Within MS-PBEl, a neutral platinum monovacancy (site 1 of 5) in monoclinic La2 P1 Pt8 (space group Cm, No. 8) (33-atom supercell) is found to have a density of states within about 0.4 eV of the Fermi level of 0.455 states/eV per atom. The (010) facet of orthorhombic Ba1 Br1 H1 O1 (space group Pnma, No. 62) (4.3-Å-thick slab) was studied in SevenNet-l3i5 (machine-learned potential), where its surface energy equals 0.2 J/m². The (110) facet of tetragonal Cu1 Rh4 Zr5 (space group P4/mmm, No. 123) (9.3-Å-thick slab) was studied in DFT-PBEsol, where its surface energy equals 1.7 J/m². The (001) facet of orthorhombic B1 Rh2 (space group Pnnm, No. 58) (6.3-Å-thick slab) was studied in DFT-r2SCAN, where its density of states within about 0.2 eV of the Fermi level equals 0.939 states/eV per atom. Within DFT-r2SCAN, substitutional germanium on the silicon site (next to 1 Si, 5 Ti and 3 Zr) in monoclinic Si4 Ti3 Zr2 (space group P2_1/c, No. 14) (1 of 16 replaced) is found to have a lattice constant a of 6.830 Å, a lattice constant b of 6.825 Å, a lattice constant c of 6.644 Å, a mean distance from the doped site to its 9 nearest neighbours of 2.675 Å and a change in volume per atom of 0.315 %. A neutral Sb-on-Hf antisite in Ca2HfZrSb4 (space group P2/m) (32-atom cell) was studied in DFT-HSE06, where its density of states within about 0.4 eV of the Fermi level equals 0.165 states/eV per atom. The (010) facet of monoclinic Ag5 Sn1 (space group C2/m, No. 12) (8.8-Å-thick slab) was studied in HISS (remark: doubtful: it includes the strain energy of another functional's geometry), where its surface energy equals 0.8 J/m². tetragonal Hg1 S1 Se2 Zn2 (space group I-4m2, No. 119) was studied in GLLB-SC, where its hole mass (harmonic mean over directions) equals 0.212 m_e.